Simulation summary

GGA-PBEsol run on Mn3Rb2Se4 [Ibam], neutral Mn vacancy (site 2 of 2), 36-atom supercell, referenced to the pure elements (remark: not the ground state) finished: defect formation energy = 0.16 eV
DFT-LDA run on InLa7 [Fm-3m], neutral La vacancy (next to 2 In and 10 La), 32-atom supercell, La-rich conditions (remark: doubtful: it includes the strain energy of another functional's geometry) finished: defect formation energy = 1.91 eV